| crystal | system | functional | remark | electronic energy of reaction [eV] | thermodynamic driving force as ΔG of reaction at 200 °C, each gas at 1 bar [eV] | thermodynamic driving force as ΔG of reaction at 300 °C, each gas at 1 bar [eV] | thermodynamic driving force as ΔG of reaction at 400 °C, each gas at 1 bar [eV] |
|---|---|---|---|---|---|---|---|
| reaction Ru(tmm)(CO)3(g) + 13/3 O2(g) → Ru(s) + 4 CO2(g) + 3 CO(g) + 7/3 H2(g) + 2/3 H2O(g) | tmm: trimethylenemethane | optB88-vdW//rev-vdW-DF2 | this method missed its lab check, putting depositions too far uphill | -15.23 | -18.53 | -19.13 | -19.73 |
| the reaction Ti(CH3)2Cp2(g) + 2 SiHCl3(g) + 18 H2(g) → TiSi2(s) + 12 CH4(g) + 6 HCl(g) | - | r2SCAN+rVV10//rev-vdW-DF2 | this method missed its lab check, putting depositions too far uphill | -9.70 | -6.40 | -6.20 | -5.95 |
| the reaction Ni(Me-amd)2(g) → Ni(s) + CH3NC(CH3)NCH2(g) + CH3CHNCH3(g) + HCN(g) + H2(g) | Me-amd: N,N'-dimethylacetamidinate | rev-vdW-DF2 | this method missed its lab check, putting depositions too far uphill | 2.37 | -0.15 | -0.59 | -1.03 |